DFT results

[PET-OMat-S (machine-learned potential)] Co3RuSi8 (space group Cmmm, #65), pressurized to 12 GPa: mean atomic volume = 12.7 A^3/atom
[optPBE-vdW] SeTe (space group C2/m, #12): mean atomic volume = 32.0 A^3/atom
[r²SCAN] Li3AgI4 (space group Amm2): mean atomic volume = 33.6 A^3/atom
[MACE-MPA-0 (machine-learned potential)] Pd9MnTa2 (space group I4/mmm, #139), +2.4% uniaxial strain parallel to [100] (remark: not the ground state): mean atomic volume = 15.7 A^3/atom
[CHGNet 0.3.0 (machine-learned potential)] PtCo2Fe5 (space group R3m, #160), ε_biax = +3% in the (0001) plane: mean atomic volume = 12.6 A^3/atom
[SevenNet-l3i5 (machine-learned potential)] Al2NiFe2B2 (space group Cmmm, #65): mean atomic volume = 10.1 A^3/atom
[r²SCAN+D3(BJ)] NbHf3Se8 (space group P-6m2, #187): mean atomic volume = 24.0 A^3/atom
[rev-vdW-DF2] SnSi5N8 (space group F-43m, #216): mean atomic volume = 9.2 A^3/atom
[MS1] BiSbO2Se (space group Cmmm, #65), ε_biax = -0.75% in the (001) plane: mean atomic volume = 17.7 A^3/atom
[MS-PBEl] Ru3NbO8 (space group C2/m, #12), pressurized to 5 GPa: mean atomic volume = 10.8 A^3/atom
[r²SCAN+D3(BJ)] HfW2S2Se4 (space group P3m1, #156): mean atomic volume = 21.4 A^3/atom
[PET-OMAD-S (machine-learned potential)] K4NaLiB2P4 (space group Cm), at 3 GPa: mean atomic volume = 22.6 A^3/atom